Computed values

The recoil ejection of S from the surface of initially bare Mo(100), then modified (added S: 5.1 per nm²) (kick along the outward normal to the S atom, which has 5 S-Mo bonds to the surface and is outermost, 0.79 nm² cell at 0 K, one trajectory after a recoil of 7.471 eV) was studied in r2SCAN molecular dynamics, where its m(S) within the atomic spheres at t = 96.02 fs equals 0.92 μ_B.

Within harmonic transition-state theory on optB88-vdW//rev-vdW-DF2, the reaction WCl6* → WCl5* + Cl* on Si-terminated tetragonal WSi2(112) precovered with 3.2 N(CH3)2 per nm² (A = 1.24 nm²) (remark: the same calculation in rev-vdW-DF2 missed its lab check on clean surfaces' barriers; any barrier to entering the layer is left out; may be too fast, as any rise to the separated fragments isn't counted) is found to have a log10 of the probability of reaction per impinging gas molecule at 300 °C, provided the layer does not block it of 0.0.

Within RPBE, Cu_4 cluster on the clean distorted cubic TaN(100) surface (most stable cluster geometry obtained, surface reaction not included) (remark: the same calculation in r2SCAN+rVV10 missed its lab check; a soft, vacancy-free slab, unlike the real crystal) is found to have a −E_form per atom of the adsorbed cluster, relative to isolated adatoms (positive = stable) of 0.46 eV.

Osmium at the titanium position in rutile titanium dioxide (total magnetic moment 3 μB for q = +1 and 2 μB for q = 0) was studied in DD-r2SCAN (remark: the carrier changes its orbital on the way; depends on the cell's size; from an extrapolated curve; such barriers missed their lab check, and real ones can be far lower), where its E_b,n (classical, CC diagram, q = +1 before capture) equals 0.02 eV.

An O atom (neighbours Ga at 1.85 Å (which has 4 O), Ga at 1.88 Å (4 O), Zn at 1.97 Å (4 O); 2.4 Å from the defect) at interstitial H (charge -1; as H on metal; nearest metals Zn at 1.6 Å, Zn at 2.0 Å, Zn at 2.4 Å, Ga at 2.5 Å and Ga at 2.9 Å) in amorphous Ga-Zn oxide (Ga:Zn = 1:2) was studied in r²SCAN (remark: such values missed their lab check; a learned potential made the glass; usually not the lowest form at this charge; includes a lasting rearrangement of the glass), where its ¹⁷O quadrupolar coupling constant C_Q equals 4.36 MHz and its quadrupolar asymmetry equals 0.45.

Within r2SCAN + Kubo-Greenwood on PBEsol geometries, randomly placed Sn atoms on Al sites in RuAl (ruthenium aluminide) (space group Pm-3m) (c = 25.0/100 per lattice site, or 50% relative to Al sites only, static ions, directional average) (remark: the extrapolation to zero broadening is over 20% unsure) is found to have a residual (zero-temperature) resistivity of 3.8 uOhm cm and a residual resistivity per unit defect concentration of 0.15 μΩ cm per % of sites.

Within HSE06 on r2SCAN geometries, an O atom (neighbours Zn at 1.97 Å (which has 4 O), Zn at 1.98 Å (3 O), Zn at 2.07 Å (4 O), In at 2.31 Å (5 O); 2.62 Å from the defect) at an O vacancy holding one H (charge +1; as H on metal; the missing O was bonded to 2 In and 2 Zn; nearest metals Zn at 1.9 Å, Zn at 2.2 Å, In at 2.4 Å, In at 2.4 Å and Zn at 3.1 Å) in amorphous In-Zn oxide (In:Zn = 1:3) (remark: such values missed their lab check; a learned potential made the glass) is found to have a ¹⁷O quadrupolar coupling constant C_Q of 1.91 MHz and a quadrupolar asymmetry of 0.58.

Within DD-PBE0 on HSE06 geometries, chromium at the gallium position in zincblende gallium phosphide (space group F-43m) (charge 0, spin 3/2, about C3v symmetry, nucleus: P with 3 Ga at 2.35 Å and 1 Cr at 2.38 Å, 2.38 Å from the atom with the most spin) is found to have a net spin within the atom's Voronoi cell of 0.013 electrons.

The lithium-zirconium pair (Li_i–Zr_Si) in low quartz (silica) (total magnetic moment 0 μB for q = +1 and 1 μB for q = 0) was studied in HSE (remark: such energies were too low in their lab check), where its vertical luminescence energy for conduction-band electron capture, initial defect charge +1 equals 0.43 eV, its vertical photoionization energy for electron emission from charge state 0 equals 2.92 eV, its E_em^vert (h⁺ capture, initial q = 0) equals 4.90 eV and its vertical photoionisation energy for hole release from charge state +1 equals 7.40 eV.

polar orthorhombic Hf0.5Zr0.5O2 (space group 29) with cation-site Lu at 6.25% and compensating O vacancies on 1.56% of the O sublattice (film orientation (111), biaxial strain -2%, one Hf15Zr15Lu2O63 SQS, switching path: uniform, polar ↔ spacer layer swap) was studied in GGA-PBEsol (remark: the same calculation in r2SCAN+rVV10 missed its lab check; real films switch at far lower fields), where its intrinsic coercive field from the maximum slope of the switching path, forward equals 8.7 MV/cm and its E_c,int from the path's maximum slope, backward direction equals 7.3 MV/cm.

tetragonal-phase (P4mm) PbTiO3(001) with RuO2-terminated SrRuO3(001) top and bottom contacts shorted together (17-cation-plane film, PbO termination, cubic perovskite SrRuO3 electrodes coherently strained to the film, sharp single-domain model, top terminal cation plane fully Ca-substituted) was studied in PBEsol with a finer k-mesh on r2SCAN+rVV10 geometries (remark: not checked against measurements), where its energy per unit area for upward polarization relative to downward equals -0.09 J/m².

Within r²SCAN, Mg on Si's site next to vanadium (V, which isn't a vacancy) on Si's site in 4H-SiC (space group P63mc) (4H polytype, charge 0, Cs symmetry, local vibrational mode: the highest of 3, mostly of atoms other than the defect's Mg, in a phonon gap) (remark: its lab check passed, but had no case like this; a nearby empty level may soften the modes too much) is found to have a harmonic isotopic frequency shift on replacing ²⁴Mg with ²⁶Mg at the defect's Mg site of -1.5 cm^-1 and a change in harmonic vibrational frequency when carbon-13 replaces one carbon-12 atom 2.06 Å from the defect's magnesium of -13.9 cm^-1.